When CrB-type VB (Cmcm) (-4.5% uniaxial strain along [010]) is calculated with optB88-vdW, the density of states within about 0.2 eV of the Fermi energy is 0.295 states/eV per atom and the average v_F is 3.616 10⁵ m/s.

We ran OFR2 on BiTh (R-3m) (ε_[0001] = -1%, uniaxial) and found that its density of states within about 0.2 eV of the Fermi energy is 1.145 states/eV per atom and its average v_F is 4.980 10⁵ m/s.

We ran LDA on PtFe₃O (Pm-3m) (all spins aligned parallel) and found that its density of states within about 0.2 eV of the Fermi energy is 0.856 states/eV per atom, its spin polarisation in the vicinity of the Fermi level is -78.09 % and its largest local magnetic moment (spin contribution) is 2.255 μ_B.

We ran HSE06 on AgNi₄Ca₂Sb₃ (P-4m2) and found that its density of states within about 0.2 eV of the Fermi energy is 0.406 states/eV per atom.

When Pd₃Si₄ (C2/m) is calculated with PBEsol, the density of states within about 0.2 eV of the Fermi energy is 0.308 states/eV per atom.

We ran WC on PbFe₅ (Cmmm) and found that its density of states within about 0.2 eV of the Fermi energy is 0.884 states/eV per atom, its spin polarisation in the vicinity of the Fermi level is -44.96 % and its largest local magnetic moment (spin contribution) is 2.606 μ_B.

We ran rSCAN on α-AuTi and found that its density of states within about 0.2 eV of the Fermi energy is 0.495 states/eV per atom and its average v_F is 4.197 10⁵ m/s.

When In₂AuAg₃Ba₃ (Cm) ((100) in-plane biaxial strain of +0.5%) is calculated with r2SCAN, the density of states within about 0.2 eV of the Fermi energy is 0.630 states/eV per atom, the strain energy E_s is 0.175 meV/atom and the average in-plane normal stress (+ tensile, − compressive) is 0.294 GPa.

We ran BLYP on SnAu₅Mg (P4/mmm) and found that its density of states within about 0.2 eV of the Fermi energy is 0.414 states/eV per atom.

When MoRe₂Te₆ (C2/m) (P = 4 GPa) is calculated with HLE17, the density of states within about 0.2 eV of the Fermi energy is 0.596 states/eV per atom.

When Na₄Si₃Ge (Pmm2) ((010) in-plane biaxial strain of -1%) is calculated with PBEsol, the density of states within about 0.2 eV of the Fermi energy is 0.260 states/eV per atom, the strain energy E_s is 1.228 meV/atom and the average in-plane normal stress (+ tensile, − compressive) is -0.869 GPa.

We ran LDA on Ni4Au5 (I4/mmm) and found that its density of states within about 0.2 eV of the Fermi energy is 1.284 states/eV per atom and its largest local magnetic moment (spin contribution) is 0.142 μ_B.

When TiHfSb (P-62m) is calculated with r2SCAN, the density of states within about 0.2 eV of the Fermi energy is 1.157 states/eV per atom.

We ran LDA on Cu₇Rh (P-6m2) (P = 5 GPa) and found that its density of states within about 0.2 eV of the Fermi energy is 0.394 states/eV per atom.

When WTa6 (I4/mmm) (on the lattice of WMo6) is calculated with TM (remark: doubtful), the density of states within about 0.2 eV of the Fermi energy is 1.015 states/eV per atom.

We ran LDA on TiPt7 (I4/mmm) and found that its density of states within about 0.2 eV of the Fermi energy is 0.948 states/eV per atom.

We ran r2SCAN on CuCo2Sn2 (Pmma) and found that its density of states within about 0.2 eV of the Fermi energy is 0.440 states/eV per atom, its spin polarisation in the vicinity of the Fermi level is -5.43 % and its largest local magnetic moment (spin contribution) is 0.891 μ_B.

We ran OFR2 on NiFe₃Mn₄ (P-4m2) (remark: doubtful) and found that its density of states within about 0.2 eV of the Fermi energy is 0.672 states/eV per atom, its spin polarisation in the vicinity of the Fermi level is -14.98 % and its largest local magnetic moment (spin contribution) is 2.554 μ_B.

When Ru₅ZrSi₄ (P4/mmm) is calculated with PBEsol, the density of states within about 0.2 eV of the Fermi energy is 0.389 states/eV per atom.

We ran r2SCAN+rVV10 on Mo₂Ta (Fd-3m) and found that its density of states within about 0.2 eV of the Fermi energy is 0.937 states/eV per atom.

We ran PBEsol on Pd₅Co (R32) and found that its density of states within about 0.2 eV of the Fermi energy is 1.356 states/eV per atom, its spin polarisation in the vicinity of the Fermi level is -65.81 %, its largest local magnetic moment (spin contribution) is 2.160 μ_B, its magnetocrystalline anisotropy energy E_MCA (positive favors an easy axis) is -0.082 meV/atom, its uniaxial magnetocrystalline anisotropy constant K_u (positive for easy axis) is -0.930 MJ/m³ and its orbital moment m_orb of the most strongly magnetic element is 0.121 μ_B.

When GaNb₂Si (P6₃/mmc) is calculated with MS-PBEl, the density of states within about 0.2 eV of the Fermi energy is 0.624 states/eV per atom.

We ran PBEsol on Au2InBi2 (P21/m) (+1.6% biaxial strain in the (100) plane, other dimensions held) (remark: doubtful) and found that its density of states within about 0.2 eV of the Fermi energy is 0.367 states/eV per atom.

When In₄Ag₅Ni (C2/m) ((001) biaxial strain, ε_∥ = +2.4%, ε_⊥ = 0) is calculated with r2SCAN, the density of states within about 0.2 eV of the Fermi energy is 0.425 states/eV per atom and the average in-plane normal stress (+ tensile, − compressive) is 3.261 GPa.

When SrO4 (P2/m) (on the lattice of CaO4) is calculated with r2SCAN+D3(BJ), the density of states within about 0.2 eV of the Fermi energy is 0.914 states/eV per atom.

We ran r2SCAN on Ga₅Pd₄Co (P4/mmm) (in the CoPd₄Al₅ lattice) and found that its density of states within about 0.2 eV of the Fermi energy is 0.350 states/eV per atom, its spin polarisation in the vicinity of the Fermi level is -2.19 % and its largest local magnetic moment (spin contribution) is 0.983 μ_B.

We ran r2SCAN+rVV10 on Ta2GaCl6 (C2/m) (-1.5% biaxial strain in the (001) plane, other dimensions held) and found that its density of states within about 0.2 eV of the Fermi energy is 0.123 states/eV per atom, its strain energy E_s is 3.441 meV/atom and its average in-plane normal stress (+ tensile, − compressive) is -1.362 GPa.

We ran LDA on Ru₆Mo (C2/m) and found that its density of states within about 0.2 eV of the Fermi energy is 1.089 states/eV per atom.

When BaCd2Pd (Cmcm) (on the lattice of BaMg2Pd) is calculated with LDA (remark: doubtful: the k-mesh, or the interpolation on it, may be too coarse), the density of states within about 0.2 eV of the Fermi energy is 0.489 states/eV per atom.

When MoAg (Pmma) is calculated with LDA, the density of states within about 0.2 eV of the Fermi energy is 0.797 states/eV per atom and the average v_F is 3.973 10⁵ m/s.

When Ag₄FeLu₅ (P4/mmm) (in the Sc₅FeAg₄ lattice) is calculated with HSE06, the density of states within about 0.2 eV of the Fermi energy is 0.420 states/eV per atom.

When CaGe₂P₂ (R-3m) ((0001) in-plane biaxial strain of -0.8%) is calculated with LDA, the density of states within about 0.2 eV of the Fermi energy is 0.097 states/eV per atom.